Simulation summary

* Hf4TaN4 [I4/m], (101) surface, 11.4 Å film: HSE06 calculated Eg 0.0 eV
* Ta2MoAlN2 [P4/nmm], Fe substituting for Al, 1 in 8: MACE-MPA-0 (machine-learned potential) (remark: doubtful) substitution energy E_sub -0.9 eV
* monoclinic MgZn3S3Te [Pm], neutral S vacancy (V_S) (site 3 of 3), 32-atom supercell, elemental reference states: r2SCAN+D4 E_f 4.2 eV
* hexagonal YAlCO [P63mc], (11-20) surface, 8.6 Å thick layer: LDA (remark: doubtful: it includes the strain energy of another functional's geometry) surface energy 1.9 J m-2